Simulation summary

rev-vdW-DF2 run on bare rutile TiO₂(110), ordered monolayer of the carboxylic acid C19H38O2 (R-COOH → RCOO* + H*, R = octadecyl, H* on a surface anion), 5.23 molecules/nm², 2 per cell (remark: this kind of calculation missed its lab check; sensitive to the slab's thickness; such changes were mostly too negative; not every molecule is bonded to the surface; protons moved, so the layer isn't quite the equation's product) finished: work function shift ΔΦ on coating (vacuum-level step, excluding band bending) = -2.10 eV
r²SCAN+rVV10 run on α-cristobalite SiO₂(101) with a single-silanol surface concentration of 4.9 × 10¹⁴ cm⁻², reaction O-SnCl3* + H2O → O-SnCl2(OH)* + HCl (co-reactant's ligand exchange; following O-H* + SnCl4 → O-SnCl3* + HCl; the grafted Sn is bonded to one O of the surface), slab area 1.63 nm² per cell finished: zero-point correction to the barrier height measured from the adsorbed reactants = -0.13 eV, ΔZPE‡ relative to the separated reactants = 0.00 eV, zero-point vibrational energy (ZPVE) correction to the adsorption energy prior to reaction = 0.12 eV, ΔZPVE from isolated reactants to isolated products = -0.05 eV
harmonic transition-state theory on r²SCAN+rVV10//rev-vdW-DF2 run on Ru(CO)₅* dissociation into Ru(CO)₄* and CO* on O-precovered Ru(0001) (10.1 O/nm²), cell cross-section 1.59 nm^2 (remark: the same calculation in rev-vdW-DF2 missed its lab check on clean surfaces' barriers; an adsorbed state may be short-lived; may be too fast, as any rise to the separated fragments isn't counted) finished: log10 of the forward rate constant in s⁻¹ at 200 °C = 13.0, log10 of the forward rate constant in s⁻¹ at 300 °C = 13.1, log10 of the forward rate constant in s⁻¹ at 400 °C = 13.1
ωB97M-V//r²SCAN+rVV10 run on (111) CaF₂ surface, reaction Ca(NMe2)* + F* → Ca vacancy + CaF(NMe2)(g) at a top Ca atom (originally bonded to 7 F), 1.52 nm^2 surface supercell (remark: not checked against measurements) finished: desorption energy (E_des) of the etch product = 6.13 eV
r²SCAN with half a core hole run on amorphous In-Ga oxide (In:Ga = 1:5), O atom (neighbours Ga at 1.82 Å (which has 4 O), Ga at 1.87 Å (5 O), Ga at 2.01 Å (5 O)), defect-free, quenched sample 2, 1 eV broadening, energy scale calibrated to ZnO's measured peak (remark: not checked against measurements; a learned potential made the glass) finished: X-ray absorption cross-section σ at O K-edge peak 1 of 3 = 1.10 Mb, peak absorption cross section at the oxygen K edge (2nd peak out of 3) = 1.21 Mb, peak absorption cross section σ_peak at the oxygen K edge (3rd peak out of 3) = 0.48 Mb
PBE0-D3(BJ)//ωB97X-D3(BJ) run on gaseous Se(NH2)(NEt2), name: amido(diethylamido)selenium (remark: not checked against measurements) finished: VIE = 8.30 eV
r²SCAN+rVV10 run on bare Ge(100), with buckled dimers (p(2×2)), band of the Hf-N stretch of N bonded to two C, Ge and Hf (mixed with the skeletal bend at N bonded to two C, Ge and Hf; skeletal bend at Ge bonded to three Ge and N; one mode per cell) at the reacting site after the step Hf(NMe2)4 → Hf(NMe2)3* + NMe2*, 1.3 nm² cell (remark: the product may have lower forms) finished: average length of the bonds undergoing the stretching vibration = 2.226 Å, Cartesian force constant of the bonded pair projected onto the bond axis = 7.8 eV/Å², contribution of the assigned motion to the band = 35 %
HISS run on O interstitial near the amorphous HfO₂/amorphous In₂O₃ interface, d = 2.5 Å from interface 1 into a-HfO₂, first shell: 2 Hf / 1 O (charge +2), 3 Hf (charge -2) (remark: one site in one model; a metastable level in HSE06; the same calculation in HSE06 missed its lab check) finished: +1/0 CTL referenced to the VBM of amorphous In₂O₃ = 0.95 eV
HSE06 on r²SCAN geometries run on amorphous In₂O₃, O atom (bonded to 3 In at 2.03 to 2.16 Å), defect-free quenched configuration #5 (remark: such values missed their lab check; a learned potential made the glass) finished: ¹⁷O quadrupole coupling constant (C_Q) = 4.56 MHz
DFT-LDA run on polar o-HfO₂ with 6.25% of the cations replaced by La, placed by filling adjacent cation planes normal to its b axis in turn, and 1.56% of the O sites vacant for compensation, zero stress, Hf₃₀La₂O₆₃ supercell, lowest-energy unconstrained polarization switching path found for 32 formula units (remark: not checked against measurements) finished: energy barrier for polarization reversal = 47.3 meV per formula unit
transition-state theory with Eckart tunneling on ωB97M-V//ωB97X-D3(BJ) run on SiH(OCH₃)₃ + BH₃ → SiH₂(OCH₃)₂ + BH₂OCH₃ (gas-phase ligand exchange) (remark: not checked against measurements; overstated, as the saddle lies below the reactants) finished: log10 of the per-collision reaction probability at 100 °C in the high-pressure limit = -5.7, log10 of the per-collision reaction probability at 200 °C in the high-pressure limit = -5.7, log10 of the per-collision reaction probability at 300 °C in the high-pressure limit = -5.6, log10 of the per-collision reaction probability at 400 °C in the high-pressure limit = -5.5
HSE run on wurtzite GaN, complex formed by Ge substituting for Ga and a native N interstitial, total magnetization (μB): 2 for q = +2, 1 for q = +1 (remark: the pair isn't bound at some charges; the carrier changes its orbital on the way; such barriers missed their lab check, and real ones can be far lower) finished: Eb (Marcus), electron capture, q = +2 = 0.45 eV, classical barrier to hole trapping by the defect in charge state +1, from configuration-coordinate curves = 0.04 eV, Marcus hole-capture barrier, q = +1 = 0.03 eV